Computed values

hexagonal Al<sub>3</sub>Cu<sub>3</sub>Ir<sub>2</sub> in #187, at a pressure of 4 GPa / PBE / change in volume -2.452 %
trigonal NbWS<sub>2</sub>Se<sub>2</sub> in #156, +2.4% (0001) biaxial strain, out-of-plane dimension fixed / PBE+D3(BJ) / density of states within about 0.2 eV of the Fermi level 0.490 states/eV per atom
MnSi2O5 in C2/c / r2SCAN / largest spin moment on one atom 4.570 μB
Pb2Si4C5Ge in P3m1 / SevenNet-0 (machine-learned potential) (remark: doubtful: it includes the strain energy of another functional's geometry) / energy of formation 0.38 eV/atom